Computed values

Formula & Space group & Case & Theory & Result & experiment \\
\hline
Ga$_{2}$Al$_{3}$BAs$_{6}$ & Pm & In$_{\mathrm{Ga}}$ defect (site 2 of 2), sublattice concentration 1/4 & r²SCAN & cell length a 6.830 Å; unit-cell edge length b 3.936 Å; c-axis lattice parameter 9.672 Å; average distance from the dopant site to its 4 nearest neighbors 2.570 Å; relative change in volume per atom 2.036 % & - \\
In$_{6}$Al$_{7}$ intermetallic & R-3m & - & GGA-PBEsol & cell length a 5.565 Å; c-axis lattice parameter 30.27 Å; ρ 5.386 g cm⁻³; average distance from each atom to its closest neighbor 2.922 Å; minimum interatomic distance 2.773 Å & - \\
orthorhombic lanthanum titanium trioxide & Pnma & Sr$_{\mathrm{La}}$ defect, sublattice concentration 1/8 & r²SCAN & cell length a 5.577 Å; unit-cell edge length b 7.882 Å; c-axis lattice parameter 5.563 Å; average distance from the dopant site to its 8 nearest neighbors 2.671 Å; relative change in volume per atom -0.474 % & - \\
tin(II) bromide & P6$_{3}$/m & - & r2SCAN+rVV10 & cell length a 12.35 Å; c-axis lattice parameter 4.326 Å & a = 12.282, c = 4.357 Å (hexagonal, single crystal, X-ray diffraction) \\
rock-salt CdS & Fm-3m & Er substituting for Cd, 1 in 16 & GGA-PBEsol & cell length a 5.416 Å; average distance from the dopant site to its 6 nearest neighbors 2.743 Å; relative change in volume per atom 1.039 % & - \\
Fe$_{5}$Ir intermetallic & P4/mmm & - & r²SCAN & cell length a 2.913 Å; c-axis lattice parameter 8.736 Å; ρ 10.56 g cm⁻³; average distance from each atom to its closest neighbor 2.509 Å; minimum interatomic distance 2.492 Å & - \\
alpha-SnS & Pnma & Zn substituting for Sn, 1 in 16 & HSE06 & cell length a 11.38 Å; unit-cell edge length b 3.939 Å; c-axis lattice parameter 4.555 Å; average distance from the dopant site to its 3 nearest neighbors 2.280 Å; relative change in volume per atom 0.732 % & - \\
NbSb$_{13}$Te$_{21}$ & R3 & - & r2SCAN+rVV10 & cell length a 11.31 Å; c-axis lattice parameter 30.78 Å & - \\